With MACE-MPA-0 (machine-learned potential), we obtain for Cu2InGaO4 (P-3m1) (+1.2% uniaxial strain along [1-100]) a wavenumber of the lowest-lying optical phonon at the Brillouin zone centre (negative if imaginary) of 42.35 1/cm.